Computed values

δ-Al(OH)₃
functional: derived from the RPA on the volume (on r²SCAN's orbitals)
density (RPA): 2.702 g cm⁻³
experimental value: Al(OH)3 (monoclinic, P21/c): density 2.42 g/cm³ (298 K)

Sr₃AsP₂ (space group No. 189)
functional: r²SCAN+rVV10
atomic volume: 29.0 Å³ per atom

Fe₂CoGa (space group No. 216)
functional: DFT (r2SCAN)
calculated band gap: 0.00 eV

NiGeO₃ (space group No. 148)
functional: DFT (r2SCAN)
maximum local magnetic moment: 1.65 Bohr magnetons
Js: 0.00 T
lowest energy among non-FM spin configurations, referenced to FM: -4 meV per magnetic atom